compound  space group  case  method  result  experiment
LiCu2Zn  Fm-3m  -  PBEsol  density of states within about 0.2 eV of the Fermi level 0.288 states/eV per atom; mean Fermi velocity 10.99 10⁵ m/s; shear modulus (Hill average) 28.46 GPa; Young's modulus (Hill average) 77.74 GPa; elastic constant C11 102.0 GPa; elastic constant C12 93.94 GPa  -
Cu  -  at 3 GPa  PBE  density of states within about 0.2 eV of the Fermi level 0.295 states/eV per atom; mean Fermi velocity 10.96 10⁵ m/s; Drude plasma energy (mean over directions) 9.161 eV; resistivity times mean free path, ρλ (mean over directions) 6.454 10⁻¹⁶ Ω m²  Cu (Fm-3m) at ambient pressure: plasma energy = 9.3 eV (bulk)
L21 ZrPd2Al  -  -  LDA  density of states within about 0.2 eV of the Fermi level 0.660 states/eV per atom; mean Fermi velocity 4.308 10⁵ m/s  -
YGa2  P6/mmm  -  PBEsol  density of states within about 0.2 eV of the Fermi level 0.415 states/eV per atom; mean Fermi velocity 6.433 10⁵ m/s; shear modulus (Hill average) 58.75 GPa; Young's modulus (Hill average) 142.0 GPa; elastic constant C11 190.6 GPa; elastic constant C12 54.44 GPa  -